Computed values

r2SCAN meta-GGA gives Cu2Ti5S10 (P-1) an orbital-resolved DOS at EF for Cu 3d (eV⁻¹ per Cu atom) of 0.18, an orbital-resolved DOS at EF for Ti 3d (eV⁻¹ per Ti atom) of 1.12 and an orbital-resolved DOS at EF for S 3p (eV⁻¹ per S atom) of 0.13. r2SCAN meta-GGA predicts that Ag4Zn4Al (I4/mmm) has an absorptive part of the interband relative permittivity at 3 eV of 9.2 and an absorptive part of the interband relative permittivity at 5 eV of 2.8. r2SCAN meta-GGA gives Sc7Ga3N2 (Cmmm) an unscreened intraband plasma energy of 2.08 eV, a lowest bare plasma energy over all polarisations of 1.79 eV, a lowest-energy plasmon of 14.59 eV, a solar absorptance of an opaque sample of 51 %, a luminous transmittance T_lum for a 10 nm thin film of 24 % and a spectral width of the indefinite-permittivity range of 0.00 eV. r2SCAN+rVV10 gives Ca5Ga2Sb6 (Pbam) a K/G of 1.62, a longitudinal speed of sound of 4.10 km s⁻¹, a transverse sound velocity of 2.39 km s⁻¹, a mean sound velocity vm of 2.65 km s⁻¹, a Debye temperature (ΘD) of 257 K and a κph,min of 0.53 W/(m·K).